{"compound": "Ti(C2H4)Br3* decomposition to TiBr3* + C2H4* on an Al-terminated γ-TiAl(110) slab", "method": "harmonic transition-state theory on RPBE//rev-vdW-DF2", "log10(k_1/s⁻¹), forward step, T = 200 °C": 7.9, "log10(k_1/s⁻¹), forward step, T = 300 °C": 8.8, "log10(k_1/s⁻¹), forward step, T = 400 °C": 9.5}
{"compound": "the reaction CCHCHCC* → CHCHC* + C2* on Ru(10-15)", "method": "harmonic transition-state theory on r2SCAN+rVV10//rev-vdW-DF2", "remark": "the same calculation in rev-vdW-DF2 missed its lab check on barriers", "log10(k_1/s⁻¹), forward step, T = 200 °C": 3.5, "log10(k_1/s⁻¹), forward step, T = 300 °C": 5.2, "log10(k_1/s⁻¹), forward step, T = 400 °C": 6.5, "log₁₀(k_−1/s⁻¹), reverse step, per site with θ = 1 for each reacting adsorbate, T = 300 °C": 1.1}
{"compound": "splitting of an adsorbed N2 molecule into 2 N adatoms on Rh(211)", "method": "harmonic transition-state theory on rev-vdW-DF2", "remark": "this method missed its lab check on barriers", "log10(k_1/s⁻¹), forward step, T = 200 °C": -0.6, "log10(k_1/s⁻¹), forward step, T = 300 °C": 1.4, "log10(k_1/s⁻¹), forward step, T = 400 °C": 2.9, "log₁₀(k_−1/s⁻¹), reverse step, per site with θ = 1 for each reacting adsorbate, T = 300 °C": -1.1, "log10 of the fraction of gas-phase collisions with the surface that lead to reaction at 300 °C": -6.7}
{"compound": "the reaction cyclo[CCCHCHCH]* → CCHCHCHC* on Si-terminated Mo3Si(110)", "method": "harmonic transition-state theory on RPBE//rev-vdW-DF2", "log10(k_1/s⁻¹), forward step, T = 200 °C": 1.9, "log10(k_1/s⁻¹), forward step, T = 300 °C": 3.8, "log10(k_1/s⁻¹), forward step, T = 400 °C": 5.2, "log10 of the reverse rate constant in s⁻¹ at 300 °C": 6.7}